crystal, symmetry, case, method, mean Fermi velocity [×10⁵ m/s]
Li2Sn5, P4/mbm, DFT-r2SCAN optimised crystal structure, r2SCAN + spin-orbit coupling, 11.7